DFT results

the RPA on the bulk modulus (on r²SCAN's orbitals) run on LaNiAs2 (space group I-4m2) finished: bulk modulus in the random-phase approximation = 100.3 GPa